| Crystal | Space group | Method | Remark | Result |
|---|---|---|---|---|
| monoclinic Zr2Ti3Ni2 | #12 | r2SCAN | - | modulus of elasticity in shear 39.9 GPa; Young's modulus (Y) 109 GPa; Poisson's ratio 0.36; ρ 6.19 g cm⁻³; bulk modulus (K) 127 GPa; universal anisotropy index A^U 1.8 |
| monoclinic BaCuUS4 | #11 | r2SCAN | - | mean Bader charge on barium atoms 1.50 e; mean Bader charge on copper atoms 0.51 e; mean Bader charge on uranium atoms 2.12 e; mean Bader charge on sulfur atoms -1.03 e |
| monoclinic SmDyEr2N4 | #10 | r2SCAN | 4f levels left out | calculated E_g 0.32 eV |
| monoclinic KAg3Te2 | #12 | HSE06 | - | calculated E_g 0.89 eV |
| rhombohedral La2MgSnO6 | #148 | r2SCAN | - | energy separation ΔE to the next valence band 0.08 eV |
| monoclinic NaSrBiSe3 | #11 | r2SCAN+rVV10 | - | Bi 6s orbital occupancy per atom 2.0; centroid of the occupied Bi 6s PDOS (E_VBM = 0) -9.85 eV; Bi 6p orbital occupancy per atom 2.3; Se 4p orbital occupancy per atom 5.0; centroid of the occupied Se 4p PDOS (E_VBM = 0) -1.41 eV |
| hexagonal MnFeAs | #189 | r2SCAN | - | magnetic moment 0.00 μ_B/atom |
| triclinic C7H4N3OTl | #2 | r2SCAN+rVV10 | - | mean Bader basin volume V_Bader of Tl 28.7 Å3; mean Bader basin volume V_Bader of C 9.6 Å3; mean Bader basin volume V_Bader of O 13.1 Å3; mean Bader basin volume V_Bader of N 16.7 Å3; mean Bader basin volume V_Bader of H 6.5 Å3 |